Computed values

Crystal  Space group  System  Theory  ΔE_sub [eV]
tetragonal BiCuCa  P4/nmm, tetragonal  Sn-on-Bi substitution, substitution level 1/8  GGA-PBEsol  -0.10